crystal; symmetry; theory; result
wurtzite MgSe; P63mc; MACE-MPA-0 (machine-learned potential); atomic volume 27 Å3/atom
MgO; -; DFT-PBEsol; frequency of the highest optical mode at Γ in the computed cell 540.5 cm⁻¹